{"formula": "La₃AuAl₃", "sg": "C2/m", "xc": "r2SCAN meta-GGA", "states at the Fermi level [per eV per atom]": 0.69}
{"formula": "Sc2IrPd3Ge4", "sg": "P-4m2", "xc": "r2SCAN meta-GGA", "states at the Fermi level per eV per atom of its element (Sc 3d)": 1.04, "states at the Fermi level per eV per atom of its element (Pd 4d)": 0.18, "states at the Fermi level per eV per atom of its element (Ir 5d)": 0.40, "states at the Fermi level per eV per atom of its element (Ge 4s)": 0.054, "states at the Fermi level per eV per atom of its element (Ge 4p)": 0.34}
{"formula": "CdSeF₆", "sg": "R-3", "xc": "r2SCAN meta-GGA", "distance to the next valence band [eV]": 2.08}
{"formula": "KCdNpBr₆", "sg": "P-31c", "xc": "r2SCAN+U", "nearest neighbours (Cd–Br) [Å]": 2.80, "nearest neighbours (Np–Br) [Å]": 2.92, "nearest neighbours (K–Br) [Å]": 3.31}
{"formula": "Ba₄NiGa₃", "sg": "Pmm2", "xc": "r2SCAN meta-GGA", "states at the Fermi level per eV per atom of its element (Ba 5d)": 0.83, "states at the Fermi level per eV per atom of its element (Ni 3d)": 0.48, "states at the Fermi level per eV per atom of its element (Ga 4s)": 0.015, "states at the Fermi level per eV per atom of its element (Ga 4p)": 0.50}
{"formula": "Na₂CeMnS₄", "sg": "Imma", "xc": "r2SCAN meta-GGA", "nearest neighbours (Mn–S) [Å]": 2.63, "nearest neighbours (Ce–S) [Å]": 2.70, "nearest neighbours (Na–S) [Å]": 2.84}
{"formula": "Bi₂CuPtO₆", "sg": "P2₁/c", "xc": "r2SCAN+U", "nearest neighbours (Cu–O) [Å]": 1.96, "nearest neighbours (Pt–O) [Å]": 2.02, "nearest neighbours (Bi–O) [Å]": 2.25}
{"formula": "K₃Ca₂MoO₆", "sg": "C2/m", "xc": "r2SCAN+U", "mean Bader charge (K) [e]": 0.81, "mean Bader charge (Ca) [e]": 1.55, "mean Bader charge (Mo) [e]": 2.59, "mean Bader charge (O) [e]": -1.35}
{"formula": "Ba₃InO", "sg": "Pm-3m", "xc": "r2SCAN+rVV10", "net moment [μB/atom]": 0.15}
{"formula": "Zn(BF₄)F", "sg": "C2/c", "xc": "r2SCAN meta-GGA", "elastic constant (C46) [GPa]": -3.1}
{"formula": "Tb₅C₂Br₉", "sg": "P2₁/c", "xc": "r2SCAN+rVV10", "mean Bader basin volume (Tb) [Å³]": 16.6, "mean Bader basin volume (C) [Å³]": 14.9, "mean Bader basin volume (Br) [Å³]": 37.4}
{"formula": "C₁₄H₁₃N₃O", "sg": "P2₁", "xc": "r2SCAN+rVV10 shifted to the HSE06 gap", "refractive index at long wavelengths": 1.81, "electronic permittivity": 3.29, "refractive index at 589 nm": 1.88, "birefringence at long wavelengths": 0.280, "birefringence at 589 nm": 0.330, "Abbe number": 16}
{"formula": "LaCu₂In", "sg": "Pmma", "xc": "r2SCAN meta-GGA", "states at the Fermi level [per eV per atom]": 0.73}
{"formula": "La₅IrSb₂", "sg": "Pnma", "xc": "r2SCAN+rVV10", "states at the Fermi level [per eV per atom]": 0.70}
{"formula": "ScSnTe", "sg": "P4/nmm", "case": "recoil-free γ-ray resonance absorption by tin-119", "xc": "r2SCAN+rVV10", "isomer shift against CaSnO3 or SnO2 (Sn) [mm/s]": 2.09, "quadrupole splitting (Sn) [mm/s]": 1.32, "field gradient Vzz (Sn) [×10²¹ V/m²]": -16.0, "field gradient's asymmetry (Sn)": 0.00}
{"formula": "iridium trioxide", "sg": "R-3c", "xc": "r2SCAN meta-GGA", "mean Bader basin volume (Ir) [Å³]": 10.5, "mean Bader basin volume (O) [Å³]": 10.7}